DFT results

Task: estimate the DFT-PBEsol result for Ir at the Pt position (Ir_Pt) in L12 Pt3Mn (x_Ir = 8.33%).
Answer: a 3.865 angstrom, doped-site bond distance d_avg, averaged over the 12 nearest neighbours 2.718 angstrom and relative change in volume per atom -0.600 %

Q: What does r2SCAN+rVV10 give for a neutral Al-site vacancy (V_Al) in AlTi4GeC2 [#187] (32-atom supercell)?
A: The DOS near EF (about ±0.4 eV) is 0.492 states/eV per atom.

Q: What does HSEsol give for HfS2 [#166]?
A: The effective mass of electrons is 0.47 mₑ.

Task: estimate the PET-OMat-S (machine-learned potential) result for the (10-10) surface of CaAs [P-62m] (18.0 Å film).
Answer: surface formation energy 0.80 J/m²